BiCoO(PO4) (space group P2_1/c) / HSE / ε_inf: 3.69 / real part of the refractive index: 1.92 / birefringence: 0.058 / sub-gap reflectivity R: 0.099 / electronic polarisability: 11.6 Å³ per formula unit
Ba2(PO4)I (space group P21/c) / r²SCAN / ε_inf: 3.01 / ionic contribution to the dielectric constant: 4.86 / real part of the refractive index: 1.74 / birefringence: 0.042 / sub-gap reflectivity R: 0.072 / electronic polarisability: 17.4 Å³ per formula unit
Cs2SiS3 (space group C2/m) / HSE / ε_inf: 3.31 / real part of the refractive index: 1.82 / birefringence: 0.121 / sub-gap reflectivity R: 0.084 / electronic polarisability: 20.2 Å³ per formula unit
Ho3CuSiS7 (space group P63) / r²SCAN / ε_inf: 6.90 / ionic contribution to the dielectric constant: 8.34 / real part of the refractive index: 2.63 / birefringence: 0.057 / sub-gap reflectivity R: 0.201 / electronic polarisability: 37.5 Å³ per formula unit
SrLaMgRuO6 (space group Pc) / r2SCAN and HSE06 / ε_inf: 4.87 / ionic contribution to the dielectric constant: 16.6 / real part of the refractive index: 2.21 / birefringence: 0.023 / sub-gap reflectivity R: 0.141 / electronic polarisability: 16.5 Å³ per formula unit
inverse weberite MnFeF5·2H2O / HSE / ε_inf: 2.37 / real part of the refractive index: 1.54 / birefringence: 0.042 / sub-gap reflectivity R: 0.045 / electronic polarisability: 10.3 Å³ per formula unit
zinc phosphorus trisulfide (space group R-3) / HSE / ε_inf: 5.74 / real part of the refractive index: 2.40 / birefringence: 0.510 / sub-gap reflectivity R: 0.169 / electronic polarisability: 28.8 Å³ per formula unit
barium uranate (space group Pbcm) / HSE / ε_inf: 4.01 / real part of the refractive index: 2.00 / birefringence: 0.069 / sub-gap reflectivity R: 0.111 / electronic polarisability: 11.6 Å³ per formula unit
half-Heusler ZrNiSn (space group F-43m) / HSE / ε_inf: 18.8 / real part of the refractive index: 4.34 / birefringence: 0.000 / sub-gap reflectivity R: 0.391 / electronic polarisability: 11.7 Å³ per formula unit
In4SeS3 (space group Pmn2_1) / HSE / ε_inf: 6.26 / real part of the refractive index: 2.50 / birefringence: 0.104 / sub-gap reflectivity R: 0.184 / electronic polarisability: 36.7 Å³ per formula unit
LiBeN2H5F4 (space group Pna21) / r²SCAN / ε_inf: 2.02 / ionic contribution to the dielectric constant: 3.37 / real part of the refractive index: 1.42 / birefringence: 0.012 / sub-gap reflectivity R: 0.030 / electronic polarisability: 6.59 Å³ per formula unit; vs lab value: refractive index = 1.4054 (single crystal, at 577 nm, greatest principal value)
tetradymite-type Bi2Te2Se / r2SCAN and r2SCAN+rVV10 / ε_inf: 19.9 / ionic contribution to the dielectric constant: 40.5 / real part of the refractive index: 4.46 / birefringence: 0.963 / sub-gap reflectivity R: 0.402 / electronic polarisability: 34.1 Å³ per formula unit
Bi2AsS2 (space group C2/m) / r2SCAN and r2SCAN+rVV10 / ε_inf: 15.1 / ionic contribution to the dielectric constant: 26.2 / real part of the refractive index: 3.89 / birefringence: 0.288 / sub-gap reflectivity R: 0.349 / electronic polarisability: 25.3 Å³ per formula unit
SrMn2As2 (space group I4/mmm) / r2SCAN and HSE06 / ε_inf: 10.2 / ionic contribution to the dielectric constant: 11.4 / real part of the refractive index: 3.19 / birefringence: 0.013 / sub-gap reflectivity R: 0.273 / electronic polarisability: 19.6 Å³ per formula unit
thallium hexafluoroarsenate (space group R-3) / r²SCAN / ε_inf: 2.37 / ionic contribution to the dielectric constant: 6.65 / real part of the refractive index: 1.54 / birefringence: 0.022 / sub-gap reflectivity R: 0.045 / electronic polarisability: 9.07 Å³ per formula unit
FeP2O7 (space group P2_1) / HSE / ε_inf: 6.44 / real part of the refractive index: 2.54 / birefringence: 0.966 / sub-gap reflectivity R: 0.189 / electronic polarisability: 20.9 Å³ per formula unit
LaCr(PO4)2 (space group P-3) / HSE / ε_inf: 3.31 / real part of the refractive index: 1.82 / birefringence: 0.014 / sub-gap reflectivity R: 0.085 / electronic polarisability: 14.9 Å³ per formula unit
Li(NH3)BH4 (space group Pnma) / HSE / ε_inf: 2.19 / real part of the refractive index: 1.48 / birefringence: 0.040 / sub-gap reflectivity R: 0.037 / electronic polarisability: 5.91 Å³ per formula unit
Ca2CuFeO3Se (space group P4/nmm) / r2SCAN and PBEsol+U / ε_inf: 7.07 / real part of the refractive index: 2.66 / birefringence: 0.181 / sub-gap reflectivity R: 0.206 / electronic polarisability: 18.0 Å³ per formula unit / highest polar longitudinal optical phonon frequency: 736 1/cm
AgCuSO4 (space group I-4) / r²SCAN (remark: has imaginary modes) / ε_inf: 3.54 / real part of the refractive index: 1.88 / birefringence: 0.050 / sub-gap reflectivity R: 0.093 / electronic polarisability: 10.2 Å³ per formula unit / highest polar longitudinal optical phonon frequency: 1119 1/cm
Gd3YO6 (space group R-3) / r2SCAN and HSE06 / ε_inf: 3.68 / ionic contribution to the dielectric constant: 9.51 / real part of the refractive index: 1.92 / birefringence: 0.015 / sub-gap reflectivity R: 0.099 / electronic polarisability: 17.6 Å³ per formula unit
Mg2ZnMoO6 (space group R3) / r²SCAN / ε_inf: 4.31 / ionic contribution to the dielectric constant: 10.9 / real part of the refractive index: 2.08 / birefringence: 0.165 / sub-gap reflectivity R: 0.122 / electronic polarisability: 13.6 Å³ per formula unit
K2PdP2 (space group Cmcm) / HSE / ε_inf: 6.46 / real part of the refractive index: 2.54 / birefringence: 0.836 / sub-gap reflectivity R: 0.189 / electronic polarisability: 19.8 Å³ per formula unit
La4YN5 (space group I4) / r²SCAN / ε_inf: 9.23 / real part of the refractive index: 3.04 / birefringence: 0.402 / sub-gap reflectivity R: 0.255 / electronic polarisability: 31.4 Å³ per formula unit / highest polar longitudinal optical phonon frequency: 506 1/cm